La5Sb3 (P6_3/mcm, hexagonal), compare: mixture
functional: GGA-PBEsol
GGA-PBEsol bandgap E_g: 0.00 eV

FeSiTa (Pnma, orthorhombic), compare: elements
functional: GGA-PBEsol
GGA-PBEsol bandgap E_g: 0.00 eV

Zr6CoGa2 (P-62m), compare: mixture
functional: GGA-PBEsol
GGA-PBEsol bandgap E_g: 0.00 eV

PrNb2Ir2 (I4/mmm), compare: mixture
functional: GGA-PBEsol
remark: 4f levels left out
GGA-PBEsol bandgap E_g: 0.00 eV

Ni2Si3 (P6_3/mmc, hexagonal), compare: mixture
functional: GGA-PBEsol
GGA-PBEsol bandgap E_g: 0.00 eV

Ti2S (Pnnm), compare: elements
functional: GGA-PBEsol
GGA-PBEsol bandgap E_g: 0.00 eV
observed: band gap 0 eV (metallic, no gap)

CaNb3O6 (Immm), compare: elements
functional: GGA-PBEsol
GGA-PBEsol bandgap E_g: 0.00 eV

Ge2NbTi2 (P4/mbm, tetragonal), compare: mixture
functional: GGA-PBEsol
GGA-PBEsol bandgap E_g: 0.00 eV

Ti3AlN (Pm-3m), compare: structure
functional: GGA-PBEsol
GGA-PBEsol bandgap E_g: 0.00 eV

CaCu9Ga2 (I4_1/amd, tetragonal), compare: mixture
functional: GGA-PBEsol
GGA-PBEsol bandgap E_g: 0.00 eV